DFT results

crystal	space group	case	functional	result
Mg6SeTe5(10-10)	P-3m1, #164	d_slab = 3.6 Å	PBE0@PBE	computed smallest direct gap 1.949 eV
FeNiB(010)	Ima2, #46	d_slab = 7.5 Å	PBEsol	surface energy 3.21 J/m²
Li3Co2VO6	C2/m, #12	neutral Li monovacancy (v_Li) (site 2 of 2), periodic cell with 24 atoms	PBEsol	mean outward shift of the defect site's first shell of neighbours 0.041 Å; largest shift of a host atom 0.093 Å
Be3La2AsP3	P-6m2, #187	-	PBE	formation energy -0.66 eV per atom
CaN2(100)	I4/mmm, #139	d_slab = 8.9 Å	PBEsol	density of states within about 0.2 eV of the Fermi level 0.561 states/eV per atom
rhombohedral CrCl3	R-3	sheet, 2 layers	r2SCAN	electron affinity 4.95 eV
VPtSSe3	Pm, #6	free-standing 2D crystal, 1 ML	PBE+D3(BJ)	work function 4.64 eV
FeSi-type MnSi(001)	-	d_slab = 4.5 Å	PET-OMat-S (machine-learned potential)	surface energy 2.03 J/m²